With HSE06, we obtain for ordered Mg0.75Zn0.25O (space group Pm-3m) (remark: doubtful: it includes the strain energy of another functional's geometry) an energy relative to the composition-weighted average of MgO and ZnO in their Fm-3m forms of -2.396 meV per atom.